Computed values

At the DFT (PBEsol) level, Zn on C's site in C (Fd-3m) (neutral, 2 unpaired electrons) (remark: rough, as its spin state depends on the k-points) shows a d(Zn–C) to the closest C atom of 1.76 Å, a radial force constant of the shortest Zn–C pair of 26.3 eV/Å², a d(Zn–C) for the 2nd–4th nearest C atoms of 1.81 Å and a bond-stretching force constant between zinc and each of its 2nd to 4th closest carbon atoms of 17.8 eV/Å².